With DFT (r2SCAN), we obtain for the Σ41 (910)[001] symmetric tilt grain boundary in fcc Cu a d_min(Cu-Cu) of 2.32 Å.